First-principles data

| compound | space group | system | functional | IP [eV] |
|---|---|---|---|---|
| orthorhombic calcium zirconium trioxide | Cmcm | (010) surface, 20.7-Å-thick slab | LDA | 3.45 |
| orthorhombic Ag1 S1 Sr1 Te2 Y1 | Cmcm | (010) surface, 21.4-Å-thick slab | GGA-PBEsol | 3.36 |